formula, space group, method, remark, energy of formation [eV per atom]
monoclinic Ge2As2STe4, "Cm, No. 8", DFT-PBE, -, -0.01
Hf3NbSi8, C222, r2SCAN+rVV10, doubtful: it includes the strain energy of another functional's geometry, -0.52
La2Nb2O9, C2/m, r2SCAN+rVV10, doubtful: it includes the strain energy of another functional's geometry, -3.05
Ag3In5Sn3Sb, Amm2, DFT-PBEsol, -, 0.02